When Ni9Zn2Ga6Al (space group R-3) is calculated with r²SCAN, the magnetic moment per atom is 0.0 μ_B/atom.